First-principles data

When TiPtSi [F-43m] is calculated with DD-RSH-CAM, the theoretical minimum direct band gap is 2.490 eV.
When lithium hexafluorotitanate [P-31m] is calculated with HSE06, the theoretical minimum direct band gap is 6.889 eV.